We ran r2SCAN + spin-orbit coupling on monoclinic SrBiO₃ (C2/m) and found that its valence-band spin splitting is 0.00 meV, its valence-band spin-splitting strength α_v is 0.00 eV Å, its CB spin splitting is 0.00 meV and its conduction band spin splitting parameter α_c is 0.00 eV Å.
When orthorhombic ZrOF₂ (Pca2₁) is calculated with r2SCAN+rVV10, the theoretical minimum direct band gap is 4.83 eV.
We ran r2SCAN on tetragonal Co₅ZnAl₄ (P4/mmm) and found that its magnetization M is 0.00 μB per atom.
When La12Co5Al (C2/m) is calculated with r2SCAN, the largest sphere-integrated spin magnetic moment is 1.53 Bohr magnetons.